| compound | system | theory | remark | a lattice parameter [Å] |
|---|---|---|---|---|
| rock-salt Zn₀.₆₇Mg₀.₃₃O doped with 8.33 at.% Be (cation basis) | stress-free, one quasi-random Zn28Mg16Be4O48 cell | DFT-r2SCAN | not checked against measurements | 4.234 |